Simulation summary

Q: What does MACE-MPA-0+D3(BJ) (machine-learned potential) give for a substitutional Bi impurity at the Sn site (BiSn) in Ag2FeSnS4 [#42] (1/4 substitution)?
A: The substitution energy is 0.62 eV.

Task: estimate the vdW-DF2 result for Bi substituting for Se (site 1 of 2) in MgGaAlSe2Te2 [P1] (1 in 10) (remark: doubtful: it includes the strain energy of another functional's geometry).
Answer: substitution energy 2.31 eV

Q: What does LDA give for Ga substituting for Zn in Ti2Pt3Zn2 [R-3m] (1 in 8) (remark: doubtful: it includes the strain energy of another functional's geometry)?
A: The substitution energy is -0.11 eV.

Q: What does PBEsol give for Cl substituting for Se (site 2 of 4) in KAsSe2 [Cc] (1 in 16)?
A: The substitution energy is -0.22 eV.

Task: estimate the r2SCAN+rVV10 result for a substitutional Hf impurity at the Mo site (HfMo) in Ti2MoPd [#123] (1/8 substitution).
Answer: substitution energy 0.79 eV

Task: estimate the vdW-DF3-opt2 result for a substitutional Nb impurity at the Si site (NbSi) in fluorite-type cobalt disilicide (1/16 substitution).
Answer: substitution energy 0.51 eV

Q: What does PBEsol give for a substitutional Au impurity at the Ni site (AuNi) in YRh2NiSi2 [#74] (1/6 substitution)?
A: The substitution energy is 1.26 eV.

Q: What does r2SCAN give for a substitutional Ti impurity at the Hf site (TiHf) (site 1 of 3) in Hf5C4N [#12] (1/15 substitution)?
A: The substitution energy is 0.58 eV.

Task: estimate the PBEsol result for a substitutional S impurity at the O site (SO) (site 2 of 3) in barium tungstate [#11] (1/16 substitution).
Answer: substitution energy 2.68 eV

Task: estimate the SG4 result for In substituting for Au (site 6 of 7) in Au13Cu2 [P-1] (1 in 26) (remark: doubtful: it includes the strain energy of another functional's geometry).
Answer: substitution energy -0.59 eV

Q: What does HSE06 give for a substitutional Bi impurity at the Pt site (BiPt) in PtAg3 [#221] (1/8 substitution)?
A: The substitution energy is 0.13 eV.

Q: What does rVV10 give for a substitutional Sb impurity at the Mo site (SbMo) in W3MoSe4Te4 [#187] (1/4 substitution)?
A: The substitution energy is 3.39 eV.

Task: estimate the PBEsol result for Ge substituting for Zn in wurtzite ZnTe [P63mc] (1 in 18).
Answer: substitution energy 1.60 eV

Task: estimate the HSE06 result for a substitutional Lu impurity at the Mg site (LuMg) in rocksaline MgMoN2 (1/8 substitution).
Answer: substitution energy 0.55 eV

Q: What does PBEsol give for a substitutional Mg impurity at the Zn site (MgZn) in WZn6 [#225] (1/24 substitution)?
A: The substitution energy is 0.28 eV.

Task: estimate the HSE06 result for a substitutional W impurity at the Mo site (WMo) in HfZr2MoC4 [#160] (1/4 substitution) (remark: doubtful: the cells may differ in a second way, such as a distortion that only some of them made, so their differences needn't come from the stated change).
Answer: substitution energy -0.30 eV